Simulation summary

Within GGA-PBE, Zn substituting for Au in A15 Ta3Au [Pm-3n] (12.5% Zn) is found to have a density of states N(E) averaged over approximately EF ± 0.4 eV of 1.022 states/eV per atom.
SnSi3O8 [C2/m] was studied in r2SCAN meta-GGA, where its volume equals 9 Å³/atom.